Simulation summary

When Ca2(BF4)3Cl in C222_1, No. 20 is calculated with r²SCAN, the formation enthalpy is -3.3 eV/atom. When BaFe2Te2Se in Amm2, No. 38 is calculated with r²SCAN, the formation enthalpy is -0.9 eV/atom. We ran r2SCAN+U on NiAlCrO4 in P4_122, No. 91 and found that its formation enthalpy is -2.4 eV/atom. We ran r²SCAN on Li3Pd2Ag4Al3 in I4/mmm, No. 139 and found that its formation enthalpy is -0.4 eV/atom. We ran HSE06 on SrBeGeO4 in P6_3, No. 173 and found that its formation enthalpy is -2.5 eV/atom. We ran optB86b-vdW on BiZnO2Br in P4mm, No. 99 and found that its formation enthalpy is -1.3 eV/atom. We ran GGA-PBE on LaSeBr in P-62m, No. 189 and found that its formation enthalpy is -1.9 eV/atom. We ran r2SCAN+rVV10 on CrVO2F in Cc, No. 9 and found that its formation enthalpy is -2.5 eV/atom. When CsAlTiO4 in F-43m, No. 216 is calculated with r²SCAN, the formation enthalpy is -3.1 eV/atom. We ran GGA-PBE on K4LiBO4 in I222 and found that its formation enthalpy is -1.6 eV/atom. When U3Hf9Re2 in P6_3/mmc, No. 194 is calculated with r²SCAN, the formation enthalpy is 0.1 eV/atom. When Cs2KLiBr4 in P4_2/mcm, No. 132 is calculated with r2SCAN+rVV10, the formation enthalpy is -1.9 eV/atom. When LaMn2B2 in I4/mmm, No. 139 is calculated with r²SCAN, the formation enthalpy is -0.3 eV/atom. We ran r²SCAN on Li4NpO5 in I4/m, No. 87 and found that its formation enthalpy is -2.6 eV/atom. We ran r²SCAN on Na2Be2O3 in I2_13, No. 199 and found that its formation enthalpy is -2.3 eV/atom. We ran r²SCAN on La4IrPt3 in Pmm2, No. 25 and found that its formation enthalpy is -1.2 eV/atom. When Mn4GeSe2 in I4/mmm, No. 139 is calculated with r²SCAN, the formation enthalpy is -0.6 eV/atom. When LiMn2F6 in C2, No. 5 is calculated with r²SCAN, the formation enthalpy is -2.9 eV/atom. We ran r2SCAN+rVV10 on NaSbSe2 in P4122 and found that its formation enthalpy is -0.7 eV/atom. When LuRhGe in P-62m is calculated with r²SCAN, the formation enthalpy is -1.0 eV/atom. When HfMoO4(TeO3) in P3m1, No. 156 is calculated with r2SCAN+D4, the formation enthalpy is -2.3 eV/atom. When CaCo4O5 in C2/c, No. 15 is calculated with r2SCAN+U, the formation enthalpy is -1.6 eV/atom. When Na2P3 in C2/m, No. 12 is calculated with r2SCAN+rVV10, the formation enthalpy is -0.4 eV/atom. When ScZnPS in P6_3mc, No. 186 is calculated with r2SCAN+rVV10, the formation enthalpy is -1.3 eV/atom. We ran r2SCAN+rVV10 on NaLi2Zn3P3 in R3m, No. 160 and found that its formation enthalpy is -0.5 eV/atom. When SrCdSbH in P6_3mc, No. 186 is calculated with r²SCAN, the formation enthalpy is -0.6 eV/atom. We ran GGA-PBE on BaTeO3 in P2_1/m, No. 11 and found that its formation enthalpy is -1.9 eV/atom. When TlErS2 in R-3m, No. 166 is calculated with GGA-PBE, the formation enthalpy is -1.5 eV/atom. When Ra2BiPaO6 in R-3, No. 148 is calculated with HSE06, the formation enthalpy is -2.7 eV/atom. When K2NiP2 in Cmcm, No. 63 is calculated with r2SCAN+rVV10, the formation enthalpy is -0.6 eV/atom. When BaPt4Si in Cmcm, No. 63 is calculated with r²SCAN, the formation enthalpy is -0.8 eV/atom. When YFeAl in R-3m, No. 166 is calculated with r²SCAN, the formation enthalpy is -0.3 eV/atom.